Calculated properties

## CuAu7(SeO3)8 (P-1), wavelength: 1310, thickness: 1000, diameter: 30, bias: 2, gap: HSE06, bands: semilocal
AMSET (on r2SCAN's bands) results
electron mobility in the photodiode: 1.3 cm²/Vs
μp in the photodiode: 2.9 cm²/Vs